First-principles data

r²SCAN on HSE06 geometries run on HfO2 (space group Pca21), W on Hf's site, charge -3, spin 1/2, about C1 symmetry, nucleus: Hf with 7 O at 2.06 to 2.20 Å, 3.48 Å from the atom with the most spin (remark: hardly checked against measurements for such a metal; the electron may be partly the host's own; the isotropic part lacks core polarization) finished: isotropic hyperfine coupling constant of ¹⁷⁷Hf = 12.4 MHz, ¹⁷⁷Hf anisotropic hyperfine parameter b (A∥ = a + 2b) = 0.36 MHz
PBEsol on HSE06 geometries run on HfZrO4 (space group Pc), Si(Hf)-Sr(Hf), polar orthorhombic phase, Hf and Zr in alternate (001) planes, charge -1, spin 1/2, about C1 symmetry, nucleus: Hf with 7 O at 2.07 to 2.21 Å, 2.14 Å from the atom with the most spin (remark: this charge is never the stable one; the isotropic part lacks core polarization) finished: isotropic hyperfine coupling constant of ¹⁷⁷Hf = -11.8 MHz, ¹⁷⁷Hf anisotropic hyperfine parameter b (A∥ = a + 2b) = -0.38 MHz
HSE06 run on HfSiO4 (space group I4_1/amd), Si(Hf)-Si(Hf), charge -1, spin 1/2, about C1 symmetry, nucleus: Hf with 8 O at 2.06 to 2.31 Å, 3.19 Å from the atom with the most spin (remark: this charge is never the stable one; the isotropic part lacks core polarization) finished: isotropic hyperfine coupling constant of ¹⁷⁷Hf = 1.20 MHz, ¹⁷⁷Hf anisotropic hyperfine parameter b (A∥ = a + 2b) = 0.16 MHz